* C₄H₄BrN₂NaO₃ in C2/c, #15: r2SCAN+rVV10 RMS atomic displacement (Na, a axis, 298 K) 0.138 Å, r.m.s. amplitude of vibration of sodium parallel to the b axis at 298 K 0.148 Å, u_rms,∥c(Na, 298 K) 0.136 Å, RMS atomic displacement (C, a axis, 298 K) 0.128 Å, r.m.s. amplitude of vibration of carbon parallel to the b axis at 298 K 0.153 Å, u_rms,∥c(C, 298 K) 0.123 Å
* As1 Ga1 Ge1 S1 in P3m1, #156: r2SCAN and r2SCAN+rVV10 ordinary index of refraction n_o (E ⊥ c) 3.041, index of refraction for c-polarized light 2.552